Computed values

compound & case & theory & remark & E$_{B}$(O 1s) (adsorbate-free surface E$_{vac}$ = 0, calibrated to one experimental line) [eV] & O 1s binding energy shift relative to the substrate peak [eV] & ΔBE_initial(O 1s) vs. substrate peak [eV] & final-state term of ΔE$_{B}$(O 1s) relative to the substrate peak [eV] \\
\hline
amorphous HfO$_{2}$ with 6.7 OH groups/nm² & surface O atom (bonded to 3 Hf; 3.9 Å below the adsorbate-free surface's top heavy atom) beside reacted GeCl4 (split into Cl3Ge (on O) and Cl (on Hf)), adsorbate coverage of 0.84 per nm² & r2SCAN ΔSCF on r2SCAN+rVV10 geometries & its lab check passed, but had no case like this; one small patch, and a learned potential made the glass; other products may be lower & 534.17 & -0.18 & -0.25 & 0.07 \\